Crystal; Symmetry; Case; Theory; Remark; Result
Cu4SnSb; P4mm; -; DFT-PBEsol; -; formation energy per atom -0.01 eV per atom
C7H7ClO4; P-1; at p = 1 GPa; PET-MAD-S 1.6+D3(BJ) (machine-learned potential); -; wavenumber of the lowest-lying optical phonon at the Brillouin zone centre (negative if imaginary) 48.03 cm^-1
Ti3ZrBi2P2; P3m1; -; DFT-PBEsol; -; average volume per atom 19.0 Å3/atom
Sc2FeTl4Sn2; I4/mmm; -; DFT-HSE06; doubtful: it relaxed to a cell whose proportions differ from the given one's by over 8%; magnetization M 0.29 μB per atom
YSc4N5; R-3m; -; DFT-r2SCAN; -; theoretical bandgap 0.34 eV
KHBr2; I4/mcm; -; G0W0+BSE; -; refractive index at λ = 589 nm from the Bethe–Salpeter equation 1.772
Ti3Pt; Pm-3n; +2.25% shear strain between [110] and [001]; DFT-PBEsol; -; "D(E) averaged from about 0.2 eV below to about 0.2 eV above E_F 1.221 states/eV per atom; strain energy per atom 1.498 meV/atom; σ_shear 1.341 GPa"
Nb3TeBr7; P3m1; -; SevenNet-l3i5+D3(BJ) (machine-learned potential); -; average volume per atom 27.0 Å3/atom
TiNi6Pb; P4/mmm; on the lattice of TiNi6Ge; DFT-HSE06; -; theoretical bandgap 0.00 eV
Ti2CrMo; P4/mmm; -; DFT-PBEsol; -; formation energy per atom 0.03 eV per atom
Ru2FeAl; Fm-3m; ε_biax = +1.6% in the (110) plane, all other strains zero; DFT-r2SCAN; not the ground state; theoretical bandgap 0.00 eV
MnPt9Au2; P4/mmm; (100) biaxial strain, ε = -1.5%; DFT-PBEsol; -; "D(E) averaged from about 0.4 eV below to about 0.4 eV above E_F 0.969 states/eV per atom; DOS spin polarization near E_F 8.45 %; maximum local spin moment 3.633 Bohr magnetons; strain energy per atom 5.666 meV/atom; mean biaxial stress (tension positive) -4.121 GPa"